Calculated properties

PBE run on alpha-quartz GeO2 (P3121) finished: enthalpy of formation = -1.57 eV atom⁻¹; vs lab value: formation enthalpy = -558.35 kJ/mol (hexagonal, 298 K)